First-principles data

crystal, space group, system, theory, remark, result
regular Si-Si bond with added H and NH2 near the interface of SiO2 on Si(001) (model 2), -, "d_int = 1.9 Å (in Si, from interface #1)", r2SCAN meta-GGA, one site in one model; this method missed its lab check, "equilibrium Si-H bond length, charge state 0 1.463 Å; harmonic Si-H stretching-mode wavenumber (q = 0) 2361 cm⁻¹; anharmonic Si–H stretching frequency, charge state 0 2310 cm⁻¹; harmonic Si-D stretching-mode wavenumber in the 0 charge state 1699 cm⁻¹; anharmonic stretch wavenumber of the Si-D bond, charge 0 1672 cm⁻¹"
W₅Si₃, I4/mcm, W excess of 0.2 at.%, RPBE + dilute-defect thermodynamics, the same calculation in r2SCAN missed its lab check on diffusion in compounds; a lower path may exist, "Q_eff for basal-plane diffusion via Si vacancies at 300 °C, E_f + Em 5.69 eV; Arrhenius activation energy of D⊥c for the Si antisite-vacancy pair at 300 °C, including defect formation and migration 6.52 eV; Arrhenius activation energy of D⊥c for the W antisite-vacancy pair at 300 °C, including defect formation and migration 5.23 eV; in-plane (basal) effective diffusion activation energy for interstitial W at 300 °C, sum of formation and migration energies 6.54 eV"
gaseous AlF2Cl, -, name: chlorodifluoroaluminium, ωB97M-V without VV10//ωB97X-D3(BJ), not checked against measurements, static isotropic electronic polarizability α_iso 5.16 Å3
gas-phase dissociation AlHPh → AlH + Ph, -, -, CCSD(T)//ωB97X-D3(BJ), not checked against measurements, bond dissociation energy (BDE) at 0 K 2.41 eV